| compound | system | functional | remark | result |
|---|---|---|---|---|
| amorphous InGaZnO4 (cooled at 270 K/ps) | O vacancy holding one H (charge 0; as H on metal; the missing O was bonded to 1 In, 1 Ga and 1 Zn; nearest metals Ga at 1.3 Å, Zn at 2.2 Å, In at 2.3 Å, In at 3.1 Å and Ga at 3.5 Å) | DFT-r2SCAN | not checked against measurements; a learned potential made the glass; it may ionize in a larger cell; this form is never the stable one in HSE06 | square root of the second central moment of the full EPR spectrum due to In, Ga and H hyperfine interactions 70.1 mT; rms width of the whole ESR spectrum from In, Ga and H hyperfine coupling with the dominant nucleus omitted 32.7 mT; fractional spin participation ratio in a supercell of approximately 170 atoms 0.045 |
| amorphous In-Ga-Zn oxide (In:Ga:Zn = 1:1:2) | O vacancy with one H 3.4 Å away (charge 0; as H on metal; the missing O was bonded to 2 Ga and 1 Zn; the metals nearest to the vacant site are Ga at 1.3 Å, Ga at 2.0 Å, Zn at 2.6 Å, Zn at 3.1 Å and Zn at 3.4 Å) | LAK on r2SCAN geometries | not checked against measurements; a learned potential made the glass; this form is never the stable one in HSE06 | square root of the second central moment of the full EPR spectrum due to In, Ga and H hyperfine interactions 46.9 mT; rms width of the whole ESR spectrum from In, Ga and H hyperfine coupling with the dominant nucleus omitted 18.0 mT; fractional spin participation ratio in a supercell of approximately 160 atoms 0.051 |
| amorphous Ga-Zn mixed oxide with a molar Ga-to-Zn ratio of 1:2 | O vacancy holding one H (charge 0; as H on metal; the missing O was bonded to 1 Ga and 3 Zn; nearest metals Ga at 2.0 Å, Zn at 2.0 Å, Zn at 2.3 Å, Zn at 2.4 Å and Ga at 3.6 Å) | DFT-r2SCAN | not checked against measurements; a learned potential made the glass; this form is never the stable one in HSE06 | square root of the second central moment of the full EPR spectrum due to In, Ga and H hyperfine interactions 2.1 mT; rms width of the whole ESR spectrum from In, Ga and H hyperfine coupling with the dominant nucleus omitted 1.5 mT; fractional spin participation ratio in a supercell of approximately 160 atoms 0.042 |
| amorphous In-Zn mixed oxide with a molar In-to-Zn ratio of 1:5 | O vacancy with one H 3.3 Å away (charge 0; as H on metal; the missing O was bonded to 4 Zn; the metals nearest to the vacant site are In at 1.8 Å, Zn at 2.0 Å, Zn at 2.1 Å, In at 2.5 Å and Zn at 3.4 Å) | HSE06 on r2SCAN geometries | not checked against measurements; a learned potential made the glass; it may ionize in a larger cell; this form is never the stable one in HSE06 | square root of the second central moment of the full EPR spectrum due to In, Ga and H hyperfine interactions 122.6 mT; rms width of the whole ESR spectrum from In, Ga and H hyperfine coupling with the dominant nucleus omitted 6.9 mT; fractional spin participation ratio in a supercell of approximately 150 atoms 0.062 |
| amorphous phase of In-Ga-Zn-O with 3:1:1 cation stoichiometry | O vacancy with one H 3.0 Å away (charge 0; as H on metal; the missing O was bonded to 2 In, 1 Ga and 1 Zn; the metals nearest to the vacant site are In at 2.0 Å, In at 2.1 Å, In at 2.5 Å, Zn at 2.6 Å and Ga at 3.2 Å) | DFT-r2SCAN | not checked against measurements; a learned potential made the glass; this form is never the stable one in HSE06 | square root of the second central moment of the full EPR spectrum due to In, Ga and H hyperfine interactions 283.6 mT; rms width of the whole ESR spectrum from In, Ga and H hyperfine coupling with the dominant nucleus omitted 136.6 mT; fractional spin participation ratio in a supercell of approximately 170 atoms 0.055 |
| amorphous phase of In-Ga-Zn-O with 2:1:2 cation stoichiometry | O vacancy holding one H (charge 0; with one electron trapped on metals) | DFT-r2SCAN | not checked against measurements; a learned potential made the glass; such forms are almost never the stable ones; some sites may ionize in a larger cell; some sites have a separate and much higher structure than the next lower charge's | square root of the second central moment of the full In, Ga and H EPR hyperfine pattern (mean over 12 sites) 335.5 mT; σ of the entire EPR pattern (In, Ga and H hfs), min of 12 sites 59.0 mT; rms width of the whole ESR spectrum from In, Ga and H hyperfine splittings (largest of 12 sites) 669.9 mT; 1σ dispersion across 12 sites of the root-mean-square width of the complete electron paramagnetic resonance spectrum from In, Ga and H hyperfine couplings 223.2 mT |